DFT results

## Pt$_4$Ti$_4$SiGe$_3$ (P-43m, #215)
HSE06 results
remark: doubtful: it includes the strain energy of another functional's geometry
energy relative to the composition-weighted average of TiPtGe and TiPtSi in their F-43m forms: -0.594 meV per atom